DFT results

* Hf2SSe2Te (space group Pm): r2SCAN+D3(BJ) (remark: doubtful: the gap is so narrow that the bands may be crossed or inverted) calculated electronic band gap 0.12 eV